Simulation summary

According to PBE, tetragonal TiNbHf2O8 (P-42m, no. 111) (uniaxially strained by -0.8% along [001]) (remark: doubtful) has a D(E) averaged from about 0.4 eV below to about 0.4 eV above EF of 0.228 states/eV per atom and a degree of spin polarisation around EF of 53.29 %.